First-principles data

[r2SCAN+rVV10] ordered CdSnSb₁.₅As₀.₅ (C2), calculated at 300 K: cutoff frequency for 50% of the phonon heat transport = 24 cm-1, cutoff frequency for 90% of the phonon heat transport = 69 cm-1
[r2SCAN+U] ZnMnTi2O6 (R3), at 300 K: cutoff frequency for 50% of the phonon heat transport = 70 cm-1, cutoff frequency for 90% of the phonon heat transport = 237 cm-1
[r²SCAN] AgTiTeO₆ (C2/c), calculated at 300 K: cutoff frequency for 50% of the phonon heat transport = 60 cm-1, cutoff frequency for 90% of the phonon heat transport = 155 cm-1
[r²SCAN] CuNbO₃F (P1̄), calculated at 600 K: cutoff frequency for 50% of the phonon heat transport = 69 cm-1, cutoff frequency for 90% of the phonon heat transport = 331 cm-1
[r²SCAN] CdSb₂O₆ (P3̄1m), calculated at 300 K: cutoff frequency for 50% of the phonon heat transport = 74 cm-1, cutoff frequency for 90% of the phonon heat transport = 279 cm-1
[r2SCAN+rVV10] Cu₂MgSnTe₄ (I4̄2m), calculated at 300 K: cutoff frequency for 50% of the phonon heat transport = 28 cm-1, cutoff frequency for 90% of the phonon heat transport = 67 cm-1
[r²SCAN] CaCuAs (P6₃/mmc), calculated at 600 K: cutoff frequency for 50% of the phonon heat transport = 71 cm-1, cutoff frequency for 90% of the phonon heat transport = 138 cm-1
[r2SCAN+U] Ca₂MnGaO₅ (Pnma), calculated at 300 K: cutoff frequency for 50% of the phonon heat transport = 74 cm-1, cutoff frequency for 90% of the phonon heat transport = 290 cm-1
[r2SCAN+rVV10] Al2GeTe (I-42d), at 300 K: cutoff frequency for 50% of the phonon heat transport = 43 cm-1, cutoff frequency for 90% of the phonon heat transport = 94 cm-1
[r²SCAN] perovskite SrHfS₃, calculated at 300 K: cutoff frequency for 50% of the phonon heat transport = 45 cm-1, cutoff frequency for 90% of the phonon heat transport = 119 cm-1
[r2SCAN+rVV10] KCeSiS₄ (P2₁), calculated at 300 K: cutoff frequency for 50% of the phonon heat transport = 32 cm-1, cutoff frequency for 90% of the phonon heat transport = 169 cm-1
[r²SCAN] Li8NbO6 (P-1), at 300 K: cutoff frequency for 50% of the phonon heat transport = 85 cm-1, cutoff frequency for 90% of the phonon heat transport = 288 cm-1